{"formula": "alpha-alumina", "sg": "R-3c", "case": "oxygen divacancy (V_O–V_O), net spin 0 μB at charge 0 and 1 μB at charge -1", "xc": "r2SCAN", "remark": "such energies were too low in their lab check", "vertical photoionization energy (electron release from charge -1) [eV]": 2.09, "vertical emission energy if radiative (hole capture at charge -1) [eV]": 5.06}
{"formula": "ordered Hf0.5Zr0.5O2", "sg": "Pc", "case": "nitrogen at an interstitial site (N_i), net spin 0 μB at charge +3 and 1 μB at charge +2, in a metastable form at charge +2", "xc": "HISS", "remark": "the host also self-traps holes; such values missed their lab check", "vertical photoionization energy (hole release from charge +3) [eV]": 6.22}
{"formula": "monoclinic gallium oxide", "case": "sodium substitutional on gallium (Na_Ga), on the Ga site with 6 O neighbours at a mean 2.00 Å, net spin 2 μB at charge +2 and 1 μB at charge +1", "xc": "HSE06", "remark": "the host also self-traps holes; such energies were too low in their lab check", "vertical photoionization energy (hole release from charge +2) [eV]": 1.73}
{"formula": "rutile (titanium dioxide)", "case": "rhodium substitutional on titanium (Rh_Ti), net spin 2 μB at charge +1 and 1 μB at charge 0, in a metastable form at charge +1 and 0", "xc": "r2SCAN", "remark": "depends on the cell's size; the host also self-traps holes; such energies were too low in their lab check", "vertical photoionization energy (hole release from charge +1) [eV]": 1.00}
{"formula": "silicon", "case": "fluorine–germanium complex (F_i–Ge_Si), net spin 1 μB at charge 0 and 0 μB at charge -1, in a metastable form at charge -1", "xc": "HISS", "remark": "one charge is never the lowest (negative U); it has rearranged away from the named sites; the pair isn't bound at some charges; one charge would lose its carrier to a band; such values missed their lab check", "vertical photoionization energy (electron release from charge -1) [eV]": 0.12, "vertical emission energy if radiative (hole capture at charge -1) [eV]": 1.31}